Within HISS + transition-state theory with r2SCAN prefactors, an O vacancy in amorphous InGaZnO4 of low density (5.53 g/cm³) (168-atom sample no. 5) (remark: a learned potential made the glass; not checked against measurements; corrected for the glass's own relaxation) is found to have a log10 of the defect diffusion coefficient in cm²/s at 100 °C, with the Fermi level at the CBM and trapping at charge 0 of -26.9, a log10 of the defect diffusion coefficient in cm²/s at 200 °C, with the Fermi level at the CBM and trapping at charge 0 of -21.2, a log10 of the defect diffusion coefficient in cm²/s at 300 °C, with the Fermi level at the CBM and trapping at charge 0 of -17.5 and a log10 of the defect diffusion coefficient in cm²/s at 400 °C, with the Fermi level at the CBM and trapping at charge 0 of -14.9.